| compound | symmetry | method | result |
|---|---|---|---|
| LaWC$_2$ | No. 62 | r2SCAN meta-GGA | nearest neighbours (W–C) 1.95 Å; nearest neighbours (La–C) 2.59 Å |
| cesium trifluoride | No. 166 | r²SCAN shifted to the HSE06 gap | refractive index at 589 nm (across c) 1.43; refractive index at 589 nm (along c) 2.60 |